First-principles data

PBEsol+D3 predicts that Al3 As4 Ga2 Sb1 (space group R3m, No. 160) (remark: doubtful: it includes the strain energy of another functional's geometry) has a formation energy of -0.3 eV/atom. DFT (PBEsol) predicts that Cd1 O5 Zn4 (space group R3m, No. 160) has a formation energy of -1.4 eV/atom. DFT (PBEsol) gives In4AlSbAs4 (space group Cm) a formation energy of -0.2 eV/atom. DFT (PBEsol) gives Na2 O4 Se1 (space group Fddd, No. 70) (remark: doubtful: it includes the strain energy of another functional's geometry) a formation energy of -1.4 eV/atom. In the lab, Na2 O4 Se1 (Fddd) shows a formation enthalpy of -254 kcal/mol (298 K). rev-vdW-DF2 gives Ga1 Ge2 Sb1 Te5 (space group P3m1, No. 156) a formation energy of -0.1 eV/atom. DFT (PBEsol) predicts that Ag12 Sb1 Sn3 (space group Pmm2, No. 25) has a formation energy of 0.0 eV/atom. DFT (PBE) gives Bi12 Fe4 Pr1 (space group Immm, No. 71) a formation energy of 0.1 eV/atom. SevenNet-0 (machine-learned potential) predicts that Ce1 Cu1 O4 Zn1 (space group I4mm, No. 107) has a formation energy of -1.9 eV/atom.